Simulation summary

Bi2CoMn4 (space group I4/mcm, No. 140) / PBE / largest atomic spin magnetic moment: 3.470 Bohr magnetons
Ni3Cu4MnO8 (space group R-3m, No. 166) / PBE+U / largest atomic spin magnetic moment: 4.320 Bohr magnetons